Calculated properties

Compound, Case, Theory, Theoretical band gap [eV]
Te, "(0001)-oriented slab, approx. thickness 8 Å, Se instead of the outermost Te", HSE06, 0.0